Calculated properties

Ir3Pd [I4/mmm] was studied in r2SCAN, where its small-sphere absorption in water over the 400–700 nm range equals 6.9 μm²/μm³ and its small-sphere absorption in water over the 700–1350 nm range equals 1.4 μm²/μm³.

Y3PdPt2InSn2 [Amm2] was studied in r2SCAN, where its small-sphere absorption in water over the 400–700 nm range equals 14 μm²/μm³ and its small-sphere absorption in water over the 700–1350 nm range equals 4.1 μm²/μm³.

Cu5SnP [P4/mmm] was studied in r2SCAN, where its small-sphere absorption in water over the 400–700 nm range equals 14 μm²/μm³ and its small-sphere absorption in water over the 700–1350 nm range equals 8.5 μm²/μm³.

Within r2SCAN, FeCoNiAl [F-43m] is found to have a small-sphere absorption in water over the 400–700 nm range of 13 μm²/μm³ and a small-sphere absorption in water over the 700–1350 nm range of 8.3 μm²/μm³.

Within r2SCAN, Zr4PSe5 [C2/m] is found to have a small-sphere absorption in water over the 400–700 nm range of 19 μm²/μm³ and a small-sphere absorption in water over the 700–1350 nm range of 4.8 μm²/μm³.

Within r2SCAN, CeRhGe [Pnma] is found to have a small-sphere absorption in water over the 400–700 nm range of 12 μm²/μm³ and a small-sphere absorption in water over the 700–1350 nm range of 4.5 μm²/μm³.

La4Au2In5 [P2/m] was studied in r2SCAN, where its small-sphere absorption in water over the 400–700 nm range equals 20 μm²/μm³ and its small-sphere absorption in water over the 700–1350 nm range equals 5.4 μm²/μm³.

Y5Ru2In2 [Cmce] was studied in r2SCAN, where its small-sphere absorption in water over the 400–700 nm range equals 16 μm²/μm³ and its small-sphere absorption in water over the 700–1350 nm range equals 4.5 μm²/μm³.

Within r2SCAN, Sc2PdAu [P4/mmm] is found to have a small-sphere absorption in water over the 400–700 nm range of 30 μm²/μm³ and a small-sphere absorption in water over the 700–1350 nm range of 7.3 μm²/μm³.

Within r2SCAN, HfZn12 [I4/mmm] is found to have a small-sphere absorption in water over the 400–700 nm range of 7.8 μm²/μm³ and a small-sphere absorption in water over the 700–1350 nm range of 4.4 μm²/μm³.

Within r2SCAN, Sr2NiCu3Ge4 [P-4m2] is found to have a small-sphere absorption in water over the 400–700 nm range of 28 μm²/μm³ and a small-sphere absorption in water over the 700–1350 nm range of 4.9 μm²/μm³.

Within r2SCAN, Hf2AlSi [P21/m] is found to have a small-sphere absorption in water over the 400–700 nm range of 13 μm²/μm³ and a small-sphere absorption in water over the 700–1350 nm range of 5.9 μm²/μm³.

Within r2SCAN, MgAl2 [P63/mmc] is found to have a small-sphere absorption in water over the 400–700 nm range of 5.0 μm²/μm³ and a small-sphere absorption in water over the 700–1350 nm range of 1.3 μm²/μm³.

Within r2SCAN, La2NF [R-3m] is found to have a small-sphere absorption in water over the 400–700 nm range of 46 μm²/μm³ and a small-sphere absorption in water over the 700–1350 nm range of 6.4 μm²/μm³.

Within r2SCAN, Ag4SO4 [I-42m] is found to have a small-sphere absorption in water over the 400–700 nm range of 3.8 μm²/μm³ and a small-sphere absorption in water over the 700–1350 nm range of 21 μm²/μm³.

Within r2SCAN, ScMgRh4In2 [P4/mmm] is found to have a small-sphere absorption in water over the 400–700 nm range of 16 μm²/μm³ and a small-sphere absorption in water over the 700–1350 nm range of 5.0 μm²/μm³.

Ca2Pt3AgGa4 [P-4m2] was studied in r2SCAN, where its small-sphere absorption in water over the 400–700 nm range equals 29 μm²/μm³ and its small-sphere absorption in water over the 700–1350 nm range equals 3.8 μm²/μm³.

Rh4Pt3Sn [C2/m] was studied in r2SCAN, where its small-sphere absorption in water over the 400–700 nm range equals 12 μm²/μm³ and its small-sphere absorption in water over the 700–1350 nm range equals 2.4 μm²/μm³.

Within r2SCAN, D019 Ti3Ga [P63/mmc] is found to have a small-sphere absorption in water over the 400–700 nm range of 14 μm²/μm³ and a small-sphere absorption in water over the 700–1350 nm range of 5.0 μm²/μm³.

Within r2SCAN, RhNb3S6 [P6322] is found to have a small-sphere absorption in water over the 400–700 nm range of 11 μm²/μm³ and a small-sphere absorption in water over the 700–1350 nm range of 6.2 μm²/μm³.

CaAu2In2 [P21/m] was studied in r2SCAN, where its small-sphere absorption in water over the 400–700 nm range equals 15 μm²/μm³ and its small-sphere absorption in water over the 700–1350 nm range equals 4.1 μm²/μm³.

Within r2SCAN+rVV10, Ag3Te2 [P-421m] is found to have a small-sphere absorption in water over the 400–700 nm range of 8.8 μm²/μm³ and a small-sphere absorption in water over the 700–1350 nm range of 14 μm²/μm³.

CaRh3ZnSi [P-6m2] was studied in r2SCAN, where its small-sphere absorption in water over the 400–700 nm range equals 24 μm²/μm³ and its small-sphere absorption in water over the 700–1350 nm range equals 4.7 μm²/μm³.

Within r2SCAN, Ca3MgGa3 [Cmcm] is found to have a small-sphere absorption in water over the 400–700 nm range of 29 μm²/μm³ and a small-sphere absorption in water over the 700–1350 nm range of 5.0 μm²/μm³.